AlCoFe (space group P3m1, #156), neutral Fe_{Co} defect (8-fold site), 36-atom host supercell, chemical potentials taken from the elemental phases by DFT (PBEsol) -> defect formation enthalpy ΔHf 0.48 eV
AgAl2Cu4Ni (space group R3m, #160), neutral Al_{Ag} defect, 32-atom host supercell, chemical potentials taken from the elemental phases by DFT (r2SCAN) -> defect formation enthalpy ΔHf -0.69 eV